Crystal	Symmetry	Theory	Remark	Compression modulus [GPa]
cubic Co7 Ge1	Fm-3m	MACE-MPA-0 (machine-learned potential)	-	199
Ba4SbCl5	Immm	DFT-PBEsol	-	27
orthorhombic Al1 Ga4 In2 Sb7	Imm2	DFT-PBEsol	-	49
tetragonal Os1 Rh2 Ta1	P4/mmm	DFT-PBEsol	doubtful: differences from other cells or methods may come from unequal k-meshes, smearings or other settings	316